With PET-OMat-S (machine-learned potential), we obtain for hexagonal LaIrCd (P6̄2m) an E_form of -0.54 eV/atom.
With r²SCAN, we obtain for a (010) film of WZrSi2 (about 10 Å thick (on the ordered crystal's own axes), with Ta for the outermost Zr) a near-Fermi-level density of states (DOS, window half-width ≈ 0.2 eV) of 0.796 states/eV per atom.
Calculations on a rock-salt yttrium arsenide(001) slab (Fm3̄m) (film thickness 8.7 Å) with GGA-PBEsol yield a surface energy σ of 0.78 J/m2.
With LDA, we obtain for a neutral La vacancy (site 1 of 7) in La7RuPdTe2 (Cm) (33-atom cell, from the pure elements) a formation energy of 1.92 eV.
With HSE06@PBE, we obtain for a sheet of Sb2Se2Te (R3m) (2 layers) a calculated bandgap energy of 0.56 eV.
Calculations on a two-dimensional crystal of trigonal vanadium disulfide (VS₂) (P3̄m1) (1L nanosheet) with PW91 yield a near-Fermi-level density of states (DOS, window half-width ≈ 0.2 eV) of 0.779 states/eV per atom.
With SevenNet-0 (machine-learned potential), we obtain for a two-dimensional crystal of CdI2-type platinum diselenide (2-layer stack) (remark: doubtful: it includes the strain energy of another functional's geometry) a cleavage energy of -0.19 J/m2.
Calculations on orthorhombic PtPdSi₂ (Pmn2₁) with GGA-PBEsol yield a volume per atom of 14.7 Å³ per atom.
Calculations on N substituting for O (4-fold site) in monoclinic ZrO2 (P21/c) (12.5% N) with GGA-PBE yield a length of lattice vector a of 5.189 Å, a unit cell dimension b of 5.284 Å, a cell parameter along the c axis of 5.427 Å, a ⟨d⟩ from the doped site to its 4 NNs of 2.280 Å and a per-atom volume change ΔV/V0 of 1.725 %.
Calculations on monoclinic HfSnC₂ (Cm) with GGA-PBE yield an E_form of 0.23 eV/atom.
With PW91, we obtain for V_C⁰ (site 3 of 3) in triclinic Al₈C₃Si₃ (P1) (28 atoms/cell) a near-Fermi-level density of states (DOS, window half-width ≈ 0.4 eV) of 0.262 states/eV per atom.
With vdW-DF-C09, we obtain for a tetragonal CoAgAl₂(110) slab (P4/mmm) (film thickness 8.1 Å) a workfunction of 4.62 eV.
With r2SCAN+rVV10, we obtain for tetragonal Pb₂TeS (P4/mmm) (remark: doubtful: the cell and its end members may not have kept one structure) a mixing energy relative to PbS and PbTe in the Fm3̄m structure of 93.36 meV per atom.
With optB88-vdW, we obtain for a monoclinic Al₄PAs₂Sb(010) slab (Cm) (film thickness 8.1 Å) a surface energy σ of 0.81 J/m2.
With PET-OMat-S (machine-learned potential), we obtain for Hᵢ⁰ in trigonal Y₃Si₂I (P3̄m1) (24-atom supercell, elemental reference states) a formation energy of -0.24 eV.
With GGA-PBEsol, we obtain for the (001) surface of B20 MnSi (P213) (6.7 Å film) a near-Fermi-level density of states (DOS, window half-width ≈ 0.2 eV) of 0.599 states/eV per atom, a spin polarization near EF of -36.43 % and a maximum spin magnetic moment on a single atom of 2.571 Bohr magnetons.
Calculations on a neutral Zr-on-Ti antisite in ZrTiN2 (P4/mmm) (32-atom cell) with GGA-PBEsol yield a near-Fermi-level density of states (DOS, window half-width ≈ 0.4 eV) of 0.379 states/eV per atom.
With HSE03, we obtain for the (001) surface of rock-salt ScN (Fm-3m) (11.3 Å film) a calculated direct band gap of 0.841 eV. Experimentally, bulk ScN (rock-salt, Fm-3m) has a smallest direct gap of 2.1 eV.
Calculations on the (100) face of orthorhombic zinc chloride (ZnCl₂) (Pna2₁) (film thickness 6.4 Å) with GGA-PBE yield an E_vac − E_VBM of 7.40 eV.
Calculations on the (100) surface of TiMo3N2 (Imm2) (8.5 Å film) with GGA-PBE yield a workfunction of 3.81 eV.
With GGA-PBEsol, we obtain for the (100) surface of GeSc2S4 (I-4m2) (5.2 Å film) an average nearest-neighbour interatomic distance of 2.427 Å, a film thickness (nucleus to nucleus) of 3.399 Å and a shortest interatomic distance of 2.412 Å.
Calculations on a neutral Ti vacancy (10-fold site) in ZrTi3Si8 (C222) (36-atom cell, from the pure elements) with revPBE (remark: doubtful: it includes the strain energy of another functional's geometry) yield a formation energy of 3.69 eV.
With GGA-PBEsol, we obtain for a tetragonal Rb₂SiBrI₅(100) slab (I4mm) (film thickness 15.8 Å) an E_vac − E_VBM of 5.63 eV.
Calculations on an orthorhombic NbW(010) slab (Cmme) (film thickness 9.2 Å) with GGA-PBE yield an average nearest-neighbour interatomic distance of 2.742 Å, a film thickness (nucleus to nucleus) of 6.882 Å and a shortest interatomic distance of 2.701 Å.
With GGA-PBEsol, we obtain for vacancy-ordered double perovskite cesium hexachlorostannate (Fm3̄m) a static relative permittivity of 6.1.
Calculations on Pt_Se⁰ (next to 1 Pt and 2 Sn) in monoclinic SnPt₃S₄Se₄ (P2/m) (24 atoms/cell) with rVV10 yield an avg. 1NN radial relaxation around the defect (+ outward, − inward) of -0.123 Å and a maximum change in position of a host atom of 0.188 Å.
With GGA-PBEsol, we obtain for a monoclinic RbKRe₄As₄(010) slab (C2/m) (film thickness 5.9 Å) a workfunction of 3.92 eV.
With GGA-PBE, we obtain for Oᵢ⁰ in alpha-quartz silica (P3₂21) (27 atoms/cell) a calculated max. energy gap near EF of 5.068 eV and a calculated energy gap between occupied and unoccupied states of 5.068 eV. Experiment gives undoped SiO2 (quartz, P3121) a band gap of 9.0 eV (approximate).
Calculations on a tetragonal Na₂FeCdAs₂(001) slab (P4̄m2) (film thickness 7.2 Å) with GGA-PBEsol yield a magnetic moment per atom of 0.59 Bohr magnetons per atom.
Calculations on a trigonal CdZnTe₂(112̄0) slab (P3m1) (film thickness 8.8 Å) with PBE0@PBE yield a calculated bandgap energy of 3.20 eV.
With PET-OMat-S (machine-learned potential), we obtain for Sᵢ⁰ in rhombohedral manganese sulfide (MnS) (R3̄m) (28-atom simulation cell, Mn-rich chemical potentials) a formation energy of 3.44 eV.
Calculations on NbW6 (Fmmm) with AM05 yield a volume per atom of 15.7 Å³ per atom.